formula; system; method; remark; result
an O vacancy in amorphous InGaZnO4 of low density (4.75 g/cm³); 168-atom sample no. 5; r²SCAN; "a learned potential made the glass; not checked against measurements"; "mean O-site energy relative to the most stable form identified, over all O sites, +2 charge state, local relaxations only 1.51 eV; σE over all O sites (q = +2, each only locally relaxed) 0.81 eV"
amorphous indium gallium zinc oxide with an atomic ratio of In:Ga:Zn = 5:1:6; "O atom (bonded to 2 In and 2 Zn; to 2 In and 1 Zn without the defect; 3.62 Å from the defect) at an O vacancy holding one H (charge -1; as H on metal; the missing O was bonded to 1 In, 1 Ga and 2 Zn; nearest metals Zn at 2.0 Å, In at 2.1 Å, Zn at 2.3 Å, Ga at 2.4 Å and Zn at 2.9 Å)"; HSE06 on r²SCAN geometries; "such values missed their lab check; a learned potential made the glass; it may ionize in a larger cell; metals trap two of the electrons, and in HSE06 such forms are almost never as stable as charge +1"; ¹⁷O C_Q -3.40 MHz
Ru(tmm)(CO)3 adsorbed on Ru(0001) precovered with 7.5 NH per nm²; 1.59 nm² cell, tmm: trimethylenemethane; rev-vdW-DF2; "this method missed its lab check on clean surfaces; an adsorbed state may be short-lived"; adsorption energy relative to that on the clean surface (positive = destabilized) 0.75 eV
amorphous Al2O3; reaction Al-O + H2O → Al-OH + H-O of one molecule with one Al-O bond, lowest found in a search over such bonds; r²SCAN+rVV10; "this method missed its lab check on reaction energies; a learned potential made the glass; the search is unsure in glasses with a metal; the attacked bond doesn't fully break; includes a lasting rearrangement of the glass"; reaction energy ΔE referenced to the isolated molecule and the bare glass, negative if favorable -1.00 eV